Y2MgNi4Ge3 (P-4m2, no. 115); r2SCAN; shear modulus: 46.5 GPa; Young's modulus: 124 GPa; Poisson ratio: 0.33; density: 6.73 g/cm³; hydrostatic bulk modulus: 120 GPa; universal anisotropy index: 0.32
Hf2Fe2Ir2GaAl (P-4m2, no. 115); r2SCAN; shear modulus: 121 GPa; Young's modulus: 305 GPa; Poisson ratio: 0.26; density: 13.6 g/cm³; hydrostatic bulk modulus: 216 GPa; universal anisotropy index: 0.03
Y2NiAuGa4 (Amm2, no. 38); r2SCAN; shear modulus: 61.1 GPa; Young's modulus: 153 GPa; Poisson ratio: 0.25; density: 8.21 g/cm³; hydrostatic bulk modulus: 103 GPa; universal anisotropy index: 0.42
EuPb (P4/mmm, no. 123); r2SCAN; shear modulus: 24.1 GPa; Young's modulus: 59.9 GPa; Poisson ratio: 0.24; density: 9.54 g/cm³; hydrostatic bulk modulus: 38.6 GPa; universal anisotropy index: 0.16